gaseous TiCl3(NEt2)⁻, doublet, anion of: trichloro(diethylamido)titanium | ωB97X-D3(BJ) | Ti-Cl distance (center to ligand) 2.320 Å | Ti-N distance 1.897 Å | smallest Cl-Ti-Cl angle 110 degrees | largest Cl-Ti-Cl angle 115 degrees | smallest Cl-Ti-N angle 104 degrees | largest Cl-Ti-N angle 109 degrees